Q: What does r²SCAN give for trigonal Au$_3$Mg$_2$Y in P-3m1, No. 164 (remark: metallic, and in good metals electrons carry most of the heat)?
A: The Pugh ratio (K/G) is 2.96, the longitudinal wave speed c$_L$ is 3.47 km s⁻¹, the shear wave velocity is 1.67 km s⁻¹, the average acoustic velocity is 1.88 km s⁻¹, the characteristic Debye temperature Θ is 207 K and the minimum lattice thermal conductivity κ$_{min}$ is 0.52 W m-1 K-1.